DFT results

PBEsol gives orthorhombic TaZrC<sub>2</sub> (Pmmn) (on the lattice of TaNbC2) an electron-phonon coupling constant λ of 0.457 and an electrons' mean free path at 300 K of 8.473 nm.

TASK gives Y2SnTe4 (C2/m) (remark: doubtful) a mean electron effective mass of 0.31 electron masses.